When an NbOI2-type monolayer of NbOClBr (Cl above, Br below) (transition state of coherent polarization reversal at fixed lattice) is calculated with r2SCAN+rVV10 (remark: not checked against measurements), the shortest Nb-O distance (Nb with 6 neighbors) is 1.82 Å, the longest Nb-O distance (Nb with 6 neighbors) is 2.05 Å, the shortest Nb-Cl distance (Nb with 6 neighbors) is 2.45 Å, the longest Nb-Cl distance (Nb with 6 neighbors) is 2.55 Å, the shortest Nb-Br distance (Nb with 6 neighbors) is 2.58 Å and the longest Nb-Br distance (Nb with 6 neighbors) is 2.66 Å.